r2SCAN meta-GGA run on one helium atom introduced into the amorphous Ti37Al27C36 structure, mean of the supercells, without zero-point correction (remark: not checked against measurements; a cell of the glass isn't fully settled; the settled glass's own saddles weren't calculated, which makes the barrier unsure; for H in metallic glasses such barriers are mostly above the measured ones; a learned potential made the glass) finished: Ea,perm per atom (He gas reference) = 2.81 eV
PBEsol on rescaled r²SCAN geometries run on one sulfur atom introduced into the amorphous MoN structure, single cell, highest barrier point of the minimum-energy percolating path, neighbor list N 1.64, Mo 2.30, 2.42, 2.44, 2.71, 2.72 Å, no zero-point correction (remark: not checked against measurements; an unconverged hop may be higher; for H in metallic glasses such barriers are mostly above the measured ones; a learned potential made the glass) finished: per-atom activation energy of the permeation coefficient with spin-triplet S2 gas as the reference = 2.24 eV
PBEsol on rescaled r²SCAN geometries run on one fluorine atom introduced into the amorphous Ti47N33O20 structure, in one cell, at the highest saddle of the easiest endless path, with nearby atoms Ti 2.01, Ti 2.16, O 2.28, Ti 2.42, Ti 2.47 Å away, without zero-point energy (remark: not checked against measurements; the glass itself settled at a saddle, which makes this unsure; a cell of the glass isn't fully settled; the settled glass's own saddles weren't calculated, which makes the barrier unsure; for H in metallic glasses such barriers are mostly above the measured ones; a learned potential made the glass) finished: permeation activation energy EP per atom with respect to F2 gas = -2.20 eV
r2SCAN meta-GGA run on an extra He atom in amorphous Ta36Si14N50, in one cell, at the highest saddle of the easiest endless path, with nearby atoms Si 1.85, N 1.93, N 2.03, Si 2.11, Ta 2.63, Ta 2.69 Å away, without zero-point energy (remark: not checked against measurements; for H in metallic glasses such barriers are mostly above the measured ones; a learned potential made the glass) finished: Ea,perm per atom (He gas reference) = 2.72 eV
RPBE on rescaled r²SCAN geometries run on one argon atom introduced into the amorphous Ru50Ta50 structure, in one cell, at the highest saddle of the easiest endless path, with nearby atoms Ru 2.32, Ta 2.34, Ru 2.39, Ta 2.70 Å away, without zero-point energy (remark: not checked against measurements; for H in metallic glasses such barriers are mostly above the measured ones; a learned potential made the glass) finished: Ea,perm per atom (Ar gas reference) = 8.92 eV
PBEsol on rescaled r²SCAN geometries run on one chlorine atom introduced into the amorphous TiSi structure, in one cell, at the highest saddle of the easiest endless path, with nearby atoms Ti 2.22, Ti 2.43, Si 2.53, Ti 2.75 Å away, without zero-point energy (remark: not checked against measurements; a saddle's energy may be too low, if the glass itself settled; an unconverged hop may be higher; for H in metallic glasses such barriers are mostly above the measured ones; a learned potential made the glass) finished: permeation activation energy EP per atom with respect to Cl2 gas = 1.77 eV
r2SCAN meta-GGA run on one chlorine atom introduced into the amorphous Ta75Si25 structure, in one cell, at the highest saddle of the easiest endless path, with nearby atoms Ta 2.33, Ta 2.34, Ta 2.40, Ta 2.41, Ta 2.95 Å away, without zero-point energy (remark: not checked against measurements; for H in metallic glasses such barriers are mostly above the measured ones; a learned potential made the glass) finished: permeation activation energy EP per atom with respect to Cl2 gas = 2.80 eV